formula; symmetry; functional; result
CoHfC2; P4/nmm; r2SCAN; mean atomic volume 9.9 Å³ per atom
ZnMnF4; I41md; r2SCAN+U+rVV10; ΔE_f -2.77 eV/atom